Formula & System & Functional & Remark & Result \\
\hline
W(110) with 3.5 F per nm² on its terrace & etch step *WO + *F → WOF(g) (the W is an adatom, and takes F from the terrace), 1.13 nm² cell & r²SCAN+rVV10 & the saddle may be that of another motion & W-F separation at the saddle point (bond formed in the reaction) 3.15 angstrom; W-F separation at the saddle point (bond broken in the reaction) 2.56 angstrom; lower bound on the imaginary frequency of the transition state 174 cm^-1 \\
clean Ru(0001) & reaction WF6 → WF5* + F* (dissociative adsorption), 1.01 nm² cell & r²SCAN+rVV10 & the saddle covers only a later part of the step & TS bond length of the W–F bond that is cleaved 2.36 angstrom; lower bound on the imaginary frequency of the transition state 27 cm^-1 \\